Computed values

r2SCAN+rVV10 gives Pt_5 cluster on the clean AlN(10-10) surface (lowest form found, unreacted with the surface) (remark: this method missed its lab check; a larger cell may hold a lower, longer shape) a binding energy per atom relative to isolated adatoms (positive = bound) of 0.82 eV, an energy required to detach a single atom from the cluster onto the bare surface as an isolated adatom of 1.38 eV, a formation energy per atom with respect to bulk metal of 1.05 eV, a binding energy per atom relative to free atoms (positive = bound) of 5.06 eV and an energy required to break up into separate 3- and 2-atom clusters on the surface of 1.86 eV. rev-vdW-DF2 gives manganese cluster (n = 4) on a monolayer WSe2 support (lowest form found, unreacted with the surface) (remark: the same calculation in r2SCAN+rVV10 missed its lab check) a binding energy per atom relative to isolated adatoms (positive = bound) of 1.06 eV, an energy required to detach a single atom from the cluster onto the bare surface as an isolated adatom of 1.60 eV, a binding energy per atom relative to free atoms (positive = bound) of 1.51 eV and an energy required to break up into separate 2- and 2-atom clusters on the surface of 2.29 eV. PBEsol predicts that Rh_5 cluster on the clean MgO(100) surface (lowest form found, unreacted with the surface) (remark: the same calculation in r2SCAN+rVV10 missed its lab check) has a binding energy per atom relative to isolated adatoms (positive = bound) of 2.24 eV, an energy required to detach a single atom from the cluster onto the bare surface as an isolated adatom of 3.71 eV, a formation energy per atom with respect to bulk metal of 2.46 eV, a binding energy per atom relative to free atoms (positive = bound) of 4.21 eV and an energy required to break up into separate 3- and 2-atom clusters on the surface of 4.52 eV. r2SCAN+rVV10 gives a 6-atom Ni cluster on Ru(0001), with a quarter layer of O in hcp hollows (2×2) (lowest form found, unreacted with the surface) (remark: this method missed its lab check; a larger cell may hold a lower, longer shape; rests on an intact structure that is metastable against reacting with the surface; the program warned about an electronic state; the slab's magnetism may be an artefact) a binding energy per atom relative to isolated adatoms (positive = bound) of 0.65 eV, an energy required to detach a single atom from the cluster onto the bare surface as an isolated adatom of 0.67 eV, a formation energy per atom with respect to bulk metal of 0.74 eV, a binding energy per atom relative to free atoms (positive = bound) of 4.11 eV, an energy required to break up into separate 4- and 2-atom clusters on the surface of 0.81 eV and an energy required to break up into separate 3- and 3-atom clusters on the surface of 0.44 eV. rev-vdW-DF2 predicts that a 6-atom Ni cluster on bare α-Al2O3(0001) (lowest form found, unreacted with the surface) (remark: the same calculation in r2SCAN+rVV10 missed its lab check; the flat form isn't level) has a binding energy per atom relative to isolated adatoms (positive = bound) of 1.63 eV, an energy required to detach a single atom from the cluster onto the bare surface as an isolated adatom of 2.24 eV, a formation energy per atom with respect to bulk metal of 1.48 eV, an energy required to break up into separate 4- and 2-atom clusters on the surface of 2.20 eV and an energy required to break up into separate 3- and 3-atom clusters on the surface of 2.73 eV. PBEsol gives platinum cluster (n = 5) on a monolayer MoS2 support (lowest form found, unreacted with the surface) (remark: the same calculation in r2SCAN+rVV10 missed its lab check) a binding energy per atom relative to isolated adatoms (positive = bound) of 0.78 eV, an energy required to detach a single atom from the cluster onto the bare surface as an isolated adatom of 1.08 eV, a formation energy per atom with respect to bulk metal of 2.02 eV and an energy required to break up into separate 3- and 2-atom clusters on the surface of 2.45 eV. PBEsol predicts that a 5-atom Sb cluster on α-cristobalite SiO2(101) at 4.9 F nm⁻² (lowest form found, unreacted with the surface) (remark: the same calculation in r2SCAN+rVV10 missed its lab check) has a binding energy per atom relative to isolated adatoms (positive = bound) of 2.45 eV, an energy required to detach a single atom from the cluster onto the bare surface as an isolated adatom of 1.81 eV, a binding energy per atom relative to free atoms (positive = bound) of 2.48 eV and an energy required to break up into separate 3- and 2-atom clusters on the surface of 2.66 eV. r2SCAN+rVV10 predicts that Ir(111)-supported Pt3 cluster (lowest form found, unreacted with the surface) (remark: this method missed its lab check) has a binding energy per atom relative to isolated adatoms (positive = bound) of 0.33 eV, an energy required to detach a single atom from the cluster onto the bare surface as an isolated adatom of 0.69 eV, a formation energy per atom with respect to bulk metal of 0.61 eV and a binding energy per atom relative to free atoms (positive = bound) of 5.50 eV. PBEsol predicts that Ni_2/θ-TaN(0001):NH (1 ML, on the next N sites) (lowest form found, unreacted with the surface) (remark: the same calculation in r2SCAN+rVV10 missed its lab check; rests on an intact structure that is metastable against reacting with the surface; an idealized termination) has a binding energy per atom relative to isolated adatoms (positive = bound) of -0.49 eV, an energy required to detach a single atom from the cluster onto the bare surface as an isolated adatom of -0.98 eV, a formation energy per atom with respect to bulk metal of 2.67 eV and a binding energy per atom relative to free atoms (positive = bound) of 2.79 eV. r2SCAN+rVV10 gives a supported Ag_4 cluster on bare TiN(111), Ti-terminated (lowest form found, unreacted with the surface) (remark: this method missed its lab check; a larger cell may hold a lower, longer shape; the program warned about an electronic state; the slab's magnetism may be an artefact) a binding energy per atom relative to isolated adatoms (positive = bound) of 0.16 eV, an energy required to detach a single atom from the cluster onto the bare surface as an isolated adatom of 0.19 eV, a formation energy per atom with respect to bulk metal of -0.21 eV, a binding energy per atom relative to free atoms (positive = bound) of 3.39 eV and an energy required to break up into separate 2- and 2-atom clusters on the surface of 0.31 eV. PBEsol gives Rh_3 on Si(100)-(2×1) fully terminated by Cl at one Cl per dimer atom (lowest form found, including any reaction with the surface) (remark: the same calculation in r2SCAN+rVV10 missed its lab check; an atom lies within the surface; it reacts with the surface, and a lower structure may well be missing) a binding energy per atom relative to isolated adatoms (positive = bound) of 0.51 eV, a formation energy per atom with respect to bulk metal of 0.06 eV and a binding energy per atom relative to free atoms (positive = bound) of 6.61 eV. RPBE gives Al(111)-supported Mo3 cluster (lowest form found, unreacted with the surface) (remark: the same calculation in r2SCAN+rVV10 missed its lab check; rests on an intact structure that is metastable against reacting with the surface) a binding energy per atom relative to isolated adatoms (positive = bound) of 1.22 eV, an energy required to detach a single atom from the cluster onto the bare surface as an isolated adatom of 1.86 eV, a formation energy per atom with respect to bulk metal of 1.78 eV and a binding energy per atom relative to free atoms (positive = bound) of 3.88 eV. PBEsol gives Ru_3 on clean monoclinic HfO2(-111) (lowest form found, unreacted with the surface) (remark: the same calculation in r2SCAN+rVV10 missed its lab check; rests on an intact structure that is metastable against reacting with the surface; the flat form isn't level) a binding energy per atom relative to isolated adatoms (positive = bound) of 1.20 eV and an energy required to detach a single atom from the cluster onto the bare surface as an isolated adatom of 1.98 eV. r2SCAN+rVV10 predicts that a 2-atom Co cluster on bare β-Si3N4(0001) (lowest form found, unreacted with the surface) (remark: this method missed its lab check; the surface is metastable, as it has a lower form) has a binding energy per atom relative to isolated adatoms (positive = bound) of -0.20 eV, an energy required to detach a single atom from the cluster onto the bare surface as an isolated adatom of -0.39 eV and a binding energy per atom relative to free atoms (positive = bound) of 4.39 eV. RPBE gives Cu(100)-supported Co5 cluster (lowest form found, unreacted with the surface) (remark: the same calculation in r2SCAN+rVV10 missed its lab check) a binding energy per atom relative to isolated adatoms (positive = bound) of 0.73 eV, an energy required to detach a single atom from the cluster onto the bare surface as an isolated adatom of 0.90 eV, a formation energy per atom with respect to bulk metal of 1.01 eV, a binding energy per atom relative to free atoms (positive = bound) of 3.34 eV and an energy required to break up into separate 3- and 2-atom clusters on the surface of 1.52 eV. RPBE gives Co(0001)-supported Ni5 cluster (lowest form found, unreacted with the surface) (remark: the same calculation in r2SCAN+rVV10 missed its lab check) a binding energy per atom relative to isolated adatoms (positive = bound) of 0.40 eV, an energy required to detach a single atom from the cluster onto the bare surface as an isolated adatom of 0.69 eV, a formation energy per atom with respect to bulk metal of 0.46 eV, a binding energy per atom relative to free atoms (positive = bound) of 3.68 eV and an energy required to break up into separate 3- and 2-atom clusters on the surface of 0.91 eV.